formula & space group & system & theory & result \\
\hline
ordered MgSe$_{0.5}$Te$_{0.5}$ & R3m, No. 160 & (11$\bar{2}$0) slab, 15.3 Å thick film & HSE12 & conduction band minimum below the vacuum level 3.14 eV \\
W$_{16}$PbTa$_{15}$ & I4mm, No. 107 & - & PBEsol & D(E) averaged from about 0.4 eV below to about 0.4 eV above E$_F$ 0.678 states/eV per atom \\